Calculated properties

## wurtzite ZnO, Re substituting for Zn, charge +2, spin 3/2, about Cs symmetry, nucleus: Zn with 4 O at 1.94 to 1.99 Å, 3.55 Å from the atom with the most spin, mean of 2 alike
hybrid DFT (HSE06) results
remark: the isotropic part lacks core polarization
zinc-67 hyperfine interaction along the principal axis of weakest coupling: 7.12 MHz
intermediate-magnitude principal value of the ⁶⁷Zn hyperfine tensor: 7.22 MHz
⁶⁷Zn principal hyperfine coupling constant (largest in magnitude): 8.69 MHz

## gas-phase dissociative ionization e⁻ + PMe2(tBu) → PMe(tBu) + CH3⁺ + 2 e⁻
PBE0-D3(BJ)//ωB97X-D3(BJ) results
remark: not checked against measurements
thermodynamic threshold energy at 0 K: 13.02 eV

## trigonal Te (P3121), Br on Te's site
hybrid DFT (HSE06) results
remark: an unsure finite-size correction; spin-orbit coupling matters here, and is left out; a charge may not be stable; this method missed its lab check
(+/0) donor level below the conduction band: 0.12 eV
(0/−) acceptor level below the conduction band: 0.03 eV

## α-quartz SiO2, S substituting for O neighboring a native O interstitial, charge -1, spin 1/2, about C1 symmetry, nucleus: O with 2 Si at 1.62 Å, 2.77 Å from the atom with the most spin
DD-PBE0 on HSE06 geometries results
remark: this charge is never the stable one
Fermi contact hyperfine coupling a_iso of ¹⁷O: -8.92 MHz
¹⁷O dipolar hyperfine coupling T (A∥ = a_iso + 2T): -2.79 MHz
¹⁷O C_Q: -5.99 MHz
atomic spin population (Voronoi partitioning): 0.020 electrons

## gaseous SrH, name: strontium monohydride
G0W0@ωB97X-D3(BJ)//ωB97X-D3(BJ) results
remark: not checked against measurements
binding energy of the occupied level numbered 1 from the HOMO, degenerate sets counted once: 5.5 eV
binding energy of the occupied level numbered 2 from the HOMO, degenerate sets counted once: 7.9 eV
binding energy of the occupied level numbered 3 from the HOMO, degenerate sets counted once: 8.3 eV

## gas-phase reaction RuO(NH2)2F2 + NH3 → RuO(NH2)3F + HF
CCSD(T)//ωB97X-D3(BJ) (ωB97X-V for some structures) results
remark: the same calculation in ωB97M-V missed its lab check on activation energies; its basis overbinds saddles with such heavy atoms, so the barrier is probably too low
ΔH‡(298 K) relative to separated reactants on the singlet surface: 18.3 kJ/mol

## wurtzite AlN (P63mc), O substituting for N neighboring Zr substituting for Al, charge -1, spin 1/2, about Cs symmetry, nucleus: N with 4 Al at 1.89 to 1.92 Å, 3.51 Å from the atom with the most spin, mean of 2 alike
r2SCAN on HSE06 geometries results
¹⁴N NQCC: 0.24 MHz
atomic spin population (Voronoi partitioning): 0.029 electrons

## clean W(110), C atom (in CO; bonded to O, and to W of the surface) of the adsorbed product of the step W(CO)5* → W(CO)4* + CO* (earlier: W(CO)6 dissociates at its bond to CO), coverage 0.88 × 10¹⁴ cm⁻²
RPBE ΔSCF on r2SCAN+rVV10 geometries results
remark: its lab check passed, but had no case like this; the product may have lower forms
binding energy of the C 1s photoemission line (zero at the Fermi level, calibrated using one measured line): 285.15 eV

## SiH2Cl2 adsorbed on a bare TiC(100) slab, molecular adsorbate, areal density 0.82 nm⁻²
vdW-DF2 results
remark: at best metastable, as a reacted form is lower in r2SCAN+rVV10
min. d(Cl–Ti), adsorbate Cl to surface Ti: 2.54 angstrom

## HfO2 (Pca21), C on O's site next to Y on Hf's site, charge 0, spin 1/2, on the O site with 4 Hf at a mean 2.18 Å, about C1 symmetry, nucleus: Hf with 7 O at 1.99 to 2.26 Å, 4.54 Å from the atom with the most spin
hybrid DFT (HSE06) results
remark: the electron may be partly the host's own; the isotropic part lacks core polarization
hafnium-177 hyperfine interaction tensor eigenvalue closest to zero: 9.05 MHz
intermediate-magnitude principal value of the ¹⁷⁷Hf hyperfine tensor: 9.21 MHz
¹⁷⁷Hf A-tensor eigenvalue of largest magnitude: 11.8 MHz

## amorphous In-Zn oxide (In:Zn = 2:1), In atom (bonded to 5 O; to 4 O without the defect; 3.77 Å from the defect) at an O vacancy holding one H (charge -1; as H on metal; the missing O was bonded to 3 In and 1 Zn; nearest metals In at 1.8 Å, In at 2.3 Å, Zn at 2.7 Å, In at 3.7 Å and In at 3.8 Å)
HSE06 on r2SCAN geometries results
remark: such values missed their lab check, which had only other elements; a learned potential made the glass; it may ionize in a larger cell; metals trap two of the electrons, and in HSE06 such forms are almost never as stable as charge +1
¹¹⁵In quadrupolar coupling constant C_Q: -320 MHz

## amorphous In-Ga-Zn-O (In:Ga:Zn = 10:1:1), In atom (bonded to 6 O at 2.07 to 2.53 Å), defect-free quenched configuration #7
HSE06 on r2SCAN geometries results
remark: such values missed their lab check, which had only other elements; a learned potential made the glass; the sign means little, as η is near 1
¹¹⁵In quadrupolar coupling constant C_Q: -315 MHz

## reaction Ru(Me-amd)2(CO)2* → Ru(CH3NC(CH3)NCH2)(Me-amd)(CO)2* + H* on Al-terminated RuAl(100) precovered with 22.3 Ru per nm², 1.61 nm² cell, Me-amd: N,N'-dimethylacetamidinate
harmonic transition-state theory on rev-vdW-DF2 results
remark: this method missed its lab check on clean surfaces' barriers; the search may have missed a lower arrangement of the layer; may be too fast, as any rise to the separated fragments isn't counted
log10 of the reactive sticking probability at 300 °C: 0.0

## TiRu (Pm-3m), Cl bound to the Ru vacancy, chlorine with 4 Ti and 1 Ru in its coordination shell
RPBE on rescaled r2SCAN geometries results
remark: not checked against measurements
binding energy E_b between the vacancy and the Cl interstitial (zero-point vibrations omitted, positive if binding is favourable): 4.26 eV
Cl–vacancy binding energy (relative to interstitial Cl, positive for attraction, with r2SCAN ZPE correction): 4.28 eV

## sapphire (Al2O3), Co interstitial, charge 0, spin 1/2, about C1 symmetry, nucleus: O with 4 Al at 1.84 to 1.94 Å, 2.53 Å from the atom with the most spin
hybrid DFT (HSE06) results
remark: this charge is never the stable one
Fermi contact hyperfine coupling a_iso of ¹⁷O: 45.8 MHz
¹⁷O dipolar hyperfine coupling T (A∥ = a_iso + 2T): 3.33 MHz
¹⁷O C_Q: 2.89 MHz
η_EFG: 0.68
atomic spin population (Voronoi partitioning): -0.031 electrons
s contribution to the site's PAW-sphere spin magnetisation: -0.005 electrons

## Si2N2O, lattice Si atom given an initial recoil energy, sinoite, axes c < b < a, struck atom with 3 N and 1 O bonds, 200-atom supercell at 0 K, kick tilted about 3° from [100], 59° from aiming at a bonded neighbour, straight-line impact parameter 1.5 Å relative to the N atom 0.9 Å ahead, single MD run after a 51.4 eV kick
r2SCAN molecular dynamics results
displacement of the primary knock-on atom from its lattice site at 3.6 fs: 0.66 angstrom
displacement of the primary knock-on atom from its lattice site at 4.82 fs: 0.88 angstrom
displacement of the primary knock-on atom from its lattice site at 7.33 fs: 1.32 angstrom
displacement of the primary knock-on atom from its lattice site at 11.23 fs: 1.98 angstrom
displacement of the primary knock-on atom from its lattice site at 16.76 fs: 2.85 angstrom
displacement of the primary knock-on atom from its lattice site at 24.16 fs: 3.94 angstrom

## VN (P-6m2), F_i migration, F replacing and ejecting N, fastest direction, almost isotropic, under 1 bar HF + 1 bar H2, assuming dilute solution and no compound
RPBE + harmonic transition-state theory on rescaled r2SCAN geometries and vibrations results
remark: not checked against measurements; a lower path may have been missed
log10 permeability in atoms/(m·s) at 100 °C: -99.8
log10 permeability in atoms/(m·s) at 400 °C: -47.4
log10 permeability in atoms/(m·s) at 800 °C: -23.0

## polar o-HfO2 with 6.25% of the cations replaced by La and 1.56% of the O sites left vacant as compensation, epitaxially strained to the (111) plane of the polar phase at -2% biaxial strain, in its own lowest-energy orientation, single Hf30La2O63 SQS
r2SCAN+rVV10 results
remark: not checked against measurements
ΔE relative to the polar Pca2_1 film: -0.4 meV per formula unit

## indium gallium oxide (amorphous, 1 In per 2 Ga), Ga atom (bonded to 5 O; 3.59 Å from the defect) at an O vacancy holding one H (charge -1; as H on metal; the missing O was bonded to 1 In and 2 Ga; nearest metals Ga at 1.8 Å, In at 2.1 Å, Ga at 2.4 Å, In at 3.0 Å and Ga at 3.6 Å)
LAK on r2SCAN geometries results
remark: such values missed their lab check; a learned potential made the glass; it may ionize in a larger cell; metals trap two of the electrons, and in HSE06 such forms are almost never as stable as charge +1
⁷¹Ga quadrupolar coupling constant C_Q: 11.1 MHz

## otherwise H-terminated Si(110), band of the Si-H stretch of SiH bonded to three Si (one mode per cell) beside the reacting site before the step H2O(g) → OH* + H* (at two bonded surface atoms (bare Si and bare Si)), simulation cell of 1.3 nm²
DFT-PBEsol results
remark: not checked against measurements; rough, from few k-points
IR band intensity per simulation cell (sum over both field directions parallel to the surface): 83 km/mol

## splitting of the Si–Br bond in Si(SiH3)3–Br (a cluster mimicking Si after halogen-based etching) by molecular water under aqueous conditions, in neat water with 2 additional explicit waters, associative route
ωB97M-V/SMD//B3LYP-D4 results
remark: this method missed its lab check; the change with temperature is unreliable; rough, as its top isn't a saddle
Gibbs free energy barrier at 80 °C (largest rise from the reactants or any preceding minimum): 33.4 kJ/mol
log10 of the Eyring rate constant per bond (s⁻¹) in pure water at 80 °C: 7.9
Gibbs free energy barrier at 160 °C (largest rise from the reactants or any preceding minimum): 45.0 kJ/mol
log10 of the Eyring rate constant per bond (s⁻¹) in pure water at 160 °C: 7.5

## Al7BN8 (Cm), Pd on B's site, an ordered alloy
DD-RSH-CAM results
remark: less sure for a partly filled d or f shell
(2−/3−) triple acceptor level above the valence band: 4.73 eV
(2−/3−) triple acceptor level below the conduction band: 1.16 eV

## gaseous Se(OH)(OtBu)⁻, doublet, anion of: (tert-butoxo)(hydroxo)selenium
ωB97X-D3(BJ) results
Hirshfeld charge q(Se): -0.12 e
Hirshfeld charge on the OH ligand: -0.36 e
Hirshfeld (stockholder) charge of the t-butoxy moiety: -0.52 e
Hirshfeld spin population ρ_spin(Se): 0.69
unpaired spin population on the hydroxyl ligand from Hirshfeld analysis: 0.15
sum of Hirshfeld atomic spin populations over the tert-butoxido ligand: 0.17

## the reaction Rh(CH2CHCH2)3* → Rh(CH2CHCH2)2* + CH2CHCH2* on Rh(111) precovered with 1.9 CH2CHCH2 per nm², 1.57 nm² cell
RPBE//rev-vdW-DF2 results
remark: the barrier may be far too high, as the path may not begin at the reactant's lowest pose; any barrier to entering the layer is left out; DFT didn't follow the whole path
energy of the activated complex relative to the reactant in the gas phase: 1.20 eV